First-principles data

Q: What does PBEsol give for a 2D form of AlBN2 (remark: doubtful: the cell and its end members may not have kept one structure)?
A: The alloy formation energy referenced to the corresponding BN and AlN sheets is 285.9 meV per atom.